DFT (r2SCAN) run on amorphous InGaZnO4 (cooled at 3 K/ps), O atom (of those within 4 Å) whose 1s level changes most at an O vacancy holding one H (charge +1) (remark: such values missed their lab check; a learned potential made the glass; some sites include a lasting rearrangement of the glass) finished: size of the quadrupole coupling C_Q of ¹⁷O (mean over the 3 sites where it's bonded to 1 In, 1 Ga and 1 Zn) = 4.09 MHz
r2SCAN+rVV10 run on otherwise H-saturated Ge(001)(2×1), reaction SbH3(g) → SbH2* + H* (dissociative adsorption; SbH2 goes to the Sn atom and H to the Ge atom) at the two atoms of one dimer (bare Ge and bare Sn), A = 2.56 nm² per surface cell (remark: not checked against measurements; one fragment hasn't reached its own site; other bonds change too) finished: reaction energy (from the separated reactants to the product) = -1.59 eV
DD-PBE0 + transition-state theory with r2SCAN prefactors run on amorphous gallium zinc oxide (Ga:Zn = 5:1 in atomic ratio) with interstitial hydrogen, number of atoms: 174, sample index: 6 (remark: a learned potential made the glass; the activation energy is too high, to judge by measurements) finished: log10 of the defect's diffusivity in cm²/s (charge +1, at 100 °C) = -25.1, log10 of the defect's diffusivity in cm²/s (charge +1, at 200 °C) = -20.0, log10 of the defect's diffusivity in cm²/s (charge +1, at 300 °C) = -16.6, log10 of the defect's diffusivity in cm²/s (charge +1, at 400 °C) = -14.2
harmonic transition-state theory on rev-vdW-DF2 run on the reaction SiIN(C(CH3)(NCH3))(CH3)* → Me-amd* + SiI* on Sc/Si-terminated ScSi(010) (axes c < a < b), Me-amd: N,N'-dimethylacetamidinate (remark: this method missed its lab check on barriers; the path may rise further; the barrier may be far too high, as the path may not begin at the reactant's lowest pose; only an estimate, as no saddle converged; further bonds break past the saddle) finished: log10 of the forward rate constant in s⁻¹ (200 °C) = 0.7, log10 of the forward rate constant in s⁻¹ (300 °C) = 2.7, log10 of the forward rate constant in s⁻¹ (400 °C) = 4.2, log10 of the backward rate constant in s⁻¹ (300 °C, per site at unit coverages) = -10.1
LAK ΔSCF on r2SCAN geometries run on o-Hf0.5Zr0.5O2 layer with a TiN(111) electrode on each side, Ti atom (bonded to 3 N at 2.07 to 2.13 Å, 1 O at 2.16 Å and 1 Hf at 3.43 Å; 2.0 Å from the defect's centre; in the electrode's outer plane that the polarization points away from) at an O vacancy (1.4 Å outside the electrode's outer plane that the polarization points away from) in a stack (remark: atoms' shifts narrowly missed their lab check; one small model of the interface; the stack's own moments are left out) finished: core-level Ti 2p binding-energy shift (relative to the same atom without the defect) = -0.18 eV
r2SCAN+rVV10//rev-vdW-DF2 run on surface step Al(CH3)3Cl* + NiCl* → Al(CH3)2Cl* + Ni(CH3)Cl* on the aluminum-terminated (10-11) face of Ni2Al3 (remark: this method puts whole depositions too far uphill) finished: reaction energy (each species adsorbed separately) = -0.54 eV
r2SCAN+rVV10 run on clean Si(001)-2×1, strained by +1.5% in its plane, neutral As atom on Si's site, 2.44 nm² cell (remark: a carrier lies partly on the slab's underside; its k-points omit Γ, so the gap may be too wide; the reference's carrier lies at the surface, so it depends on that one's depth) finished: highest occupied level of the slab (with As in the top atomic layer, relative to vacuum) = -5.27 eV, lowest unoccupied level of the slab (with As in the top atomic layer, relative to vacuum) = -4.81 eV, highest occupied level of the slab (with As in the second atomic layer, relative to vacuum) = -5.07 eV, lowest unoccupied level of the slab (with As in the second atomic layer, relative to vacuum) = -4.84 eV
hybrid DFT (HSE06) run on sapphire (Al2O3), complex of a H interstitial and Y replacing Al (H_i–Y_Al), charge 0, spin 1/2, about C1 symmetry, nucleus: O with 4 Al at 1.85 to 1.98 Å and 1 H at 2.06 Å, 2.06 Å from the atom with the most spin (remark: this charge is never the stable one) finished: principal ¹⁷O hyperfine value (smallest in size) = -29.2 MHz, principal ¹⁷O hyperfine value (middle in size) = -29.3 MHz, principal ¹⁷O hyperfine value (largest in size) = -56.3 MHz, core-polarization part of the isotropic ¹⁷O hyperfine coupling = 6.60 MHz
DD-PBE0 on HSE06 geometries run on wurtzite AlN [P63mc], Ti on Al's site next to interstitial H, charge -2, spin 1, about Cs symmetry, nucleus: Al with 4 N at 1.80 to 1.91 Å, 3.15 Å from the atom with the most spin, mean of 2 alike (remark: the isotropic part lacks core polarization) finished: isotropic ²⁷Al hyperfine coupling a = 13.6 MHz, axial ²⁷Al hyperfine coupling b (A∥ = a + 2b) = 0.77 MHz
DFT (r2SCAN) run on amorphous In-Ga-O with In:Ga = 1:5, O atom (bonded to 1 In and 2 Ga; 3.03 Å from the defect) at an O vacancy holding one H (charge +1; as H on metal; the missing O was bonded to 1 In and 2 Ga; nearest metals Ga at 1.8 Å, In at 2.3 Å, Ga at 3.0 Å, Ga at 3.6 Å and Ga at 3.7 Å) (remark: such values missed their lab check; a learned potential made the glass; includes a lasting rearrangement of the glass) finished: quadrupole coupling C_Q of ¹⁷O = 3.72 MHz, field-gradient asymmetry η = 0.45
HSE06 ΔSCF on r2SCAN+rVV10 geometries run on amino-functionalized (001) facet of monoclinic-phase HfO2, carrying 3.8 NH2 bridges and 3.8 OH bridges per nm², C atom (bonded to 2 O, and to O of the surface) of intact adsorbed CO2, adsorbate coverage of 0.95 per nm² (remark: its lab check passed, but had no case like this; the surface is metastable, as it has a lower form; at best metastable, as a reacted form is lower; less sure, as electrons probably drifted into a level that the hole pulls down) finished: core-level C 1s binding energy (from the vacuum level of the adsorbate-free surface, calibrated to one measured line) = 293.87 eV
r2SCAN+rVV10 on rescaled rev-vdW-DF2 geometries run on inward N diffusion step at the Ti5Si3(0001) surface terminated by Si and Ti, 2.1 N atoms per nm², from the lowest-energy adsorption site to the lowest-energy subsurface site at depth ≤ 2.15 Å (remark: not checked against measurements; the slab may have a lower magnetic state) finished: overall barrier (without zero-point energy) = 0.54 eV
LAK on r2SCAN geometries run on amorphous In-Zn-O with In:Zn = 1:3, O atom (bonded to 1 In and 3 Zn at 1.96 to 2.13 Å), pristine structure from quench run 7 (remark: such values missed their lab check; a learned potential made the glass) finished: quadrupole coupling C_Q of ¹⁷O = 2.98 MHz
rev-vdW-DF2 run on the reaction BH3* → BH2* + H* on Ru(0001) precovered with 23.6 B per nm², 1.02 nm² cell (remark: this method missed its lab check on clean surfaces' barriers; the layer has a lower arrangement that the search missed; the saddle has no imaginary mode on a rigid slab; counts from the reactant's rearranged layer; the top may be too high, as its layer is in a higher form than the reactant's; the search may have missed a lower arrangement of the layer) finished: energy of the transition state relative to the gas-phase reactant = -1.57 eV, energy of the transition state less that on the clean surface, both relative to the gas = 1.13 eV
HSE06 on r2SCAN geometries run on amorphous Ga-Zn-O with Ga:Zn = 1:5, O atom (bonded to 1 Ga and 3 Zn; 3.63 Å from the defect) at interstitial H (charge +1; as a hydroxyl; nearest metals Zn at 2.4 Å, Zn at 2.5 Å, Zn at 2.5 Å, Zn at 2.6 Å and Zn at 2.6 Å) (remark: such values missed their lab check; a learned potential made the glass) finished: quadrupole coupling C_Q of ¹⁷O = -2.65 MHz
TASK run on Sn_In-F complex near the a-HfO2/a-In2O3 interface, within non-crystalline In2O3, 3.0 Å from interface no. 1 (remark: one site in one model; the glass itself may hold the carrier; involves a charge at which the stack's own anions bond to each other; the same calculation in HSE06 missed its lab check) finished: transition level above valence band of amorphous In2O3 (+2/0) = 0.04 eV